Computed values

r2SCAN meta-GGA predicts that sodalite-type Mg<sub>4</sub>P<sub>6</sub>N<sub>12</sub>S (600 K) has a 100 × τ<sub>4ph</sub>⁻¹/τ<sub>total</sub>⁻¹ for heat-carrying modes of 6 and a percentage contribution of tunneling to thermal conductivity of 4.
r2SCAN meta-GGA gives anhydrite (CaSO4) (Cmcm) (at 300 K) a 100 × τ<sub>4ph</sub>⁻¹/τ<sub>total</sub>⁻¹ for heat-carrying modes of 15 and a percentage contribution of tunneling to thermal conductivity of 4.
r²SCAN+U predicts that quadruple perovskite Fe<sub>4</sub>Cu<sub>3</sub>LaO<sub>12</sub> (300 K) has a 100 × τ<sub>4ph</sub>⁻¹/τ<sub>total</sub>⁻¹ for heat-carrying modes of 3 and a percentage contribution of tunneling to thermal conductivity of 4.
r2SCAN meta-GGA gives BaSb2B2O7 (R32) (at 300 K) a 100 × τ<sub>4ph</sub>⁻¹/τ<sub>total</sub>⁻¹ for heat-carrying modes of 23 and a percentage contribution of tunneling to thermal conductivity of 16.
r2SCAN meta-GGA gives Be<sub>2</sub>RbF<sub>5</sub> (C2) (300 K) a 100 × τ<sub>4ph</sub>⁻¹/τ<sub>total</sub>⁻¹ for heat-carrying modes of 16 and a percentage contribution of tunneling to thermal conductivity of 17.
r2SCAN meta-GGA gives Ta<sub>6</sub>Ba<sub>3</sub>Si<sub>4</sub>O<sub>26</sub> (P-62m) (600 K) a 100 × τ<sub>4ph</sub>⁻¹/τ<sub>total</sub>⁻¹ for heat-carrying modes of 17 and a percentage contribution of tunneling to thermal conductivity of 45.
r²SCAN+U gives Ba<sub>2</sub>MnP<sub>2</sub>O<sub>8</sub> (P2<sub>1</sub>/c) (300 K) a 100 × τ<sub>4ph</sub>⁻¹/τ<sub>total</sub>⁻¹ for heat-carrying modes of 11 and a percentage contribution of tunneling to thermal conductivity of 49.
r2SCAN meta-GGA gives Zn<sub>4</sub>B<sub>6</sub>O<sub>12</sub>S (I-43m) (600 K) a 100 × τ<sub>4ph</sub>⁻¹/τ<sub>total</sub>⁻¹ for heat-carrying modes of 9 and a percentage contribution of tunneling to thermal conductivity of 7.
r²SCAN+U predicts that lithium iron phosphate (LiFePO<sub>4</sub>) (Pnma) (300 K) has a 100 × τ<sub>4ph</sub>⁻¹/τ<sub>total</sub>⁻¹ for heat-carrying modes of 9.
r²SCAN+U gives Ta<sub>3</sub>WP<sub>6</sub>O<sub>24</sub> (R3) (300 K) a 100 × τ<sub>4ph</sub>⁻¹/τ<sub>total</sub>⁻¹ for heat-carrying modes of 4 and a percentage contribution of tunneling to thermal conductivity of 23.
r2SCAN meta-GGA gives KZnB₃O₆ (P1̄) (for T = 300 K) a 100 × τ<sub>4ph</sub>⁻¹/τ<sub>total</sub>⁻¹ for heat-carrying modes of 7 and a percentage contribution of tunneling to thermal conductivity of 12.
r2SCAN meta-GGA gives CsMnC<sub>3</sub>N<sub>3</sub> (Fm-3m) (600 K) a 100 × τ<sub>4ph</sub>⁻¹/τ<sub>total</sub>⁻¹ for heat-carrying modes of 34 and a percentage contribution of tunneling to thermal conductivity of 22.
r2SCAN meta-GGA predicts that GeSi<sub>2</sub>O<sub>6</sub> (C2/c) (300 K) has a 100 × τ<sub>4ph</sub>⁻¹/τ<sub>total</sub>⁻¹ for heat-carrying modes of 7 and a percentage contribution of tunneling to thermal conductivity of 7.
r2SCAN meta-GGA predicts that NaPr(SeO4)2 (P-1) (at 300 K) has a 100 × τ<sub>4ph</sub>⁻¹/τ<sub>total</sub>⁻¹ for heat-carrying modes of 16.
r2SCAN meta-GGA predicts that calcium tartrate (CaH<sub>4</sub>C<sub>4</sub>O<sub>6</sub>) (C222<sub>1</sub>) (300 K) has a 100 × τ<sub>4ph</sub>⁻¹/τ<sub>total</sub>⁻¹ for heat-carrying modes of 10 and a percentage contribution of tunneling to thermal conductivity of 18.
r²SCAN+rVV10 predicts that nickel perchlorate (Ni(ClO<sub>4</sub>)<sub>2</sub>) (R-3) (300 K) has a 100 × τ<sub>4ph</sub>⁻¹/τ<sub>total</sub>⁻¹ for heat-carrying modes of 8 and a percentage contribution of tunneling to thermal conductivity of 7.